DFT results

crystal	system	theory	Rh 3d5/2 core-level binding energy relative to EF (calibrated against one experimental peak) [eV]	Rh 3d5/2 chemical shift referenced to the substrate's own Rh 3d5/2 line [eV]	ΔBE_initial(Rh 3d5/2) vs. substrate peak [eV]	final-state relaxation term in BE(Rh 3d5/2) − BE(substrate Rh 3d5/2) [eV]
uncovered (111) face of rhodium	surface Rh atom (bonded to 9 Rh, and to O of the adsorbate; 0.1 Å above the adsorbate-free surface's top heavy atom; one of 2 alike) beside intact adsorbed HCHO, 1.01 nm⁻² coverage	r2SCAN ΔSCF on r2SCAN+rVV10 geometries	307.02	-0.20	-0.28	0.08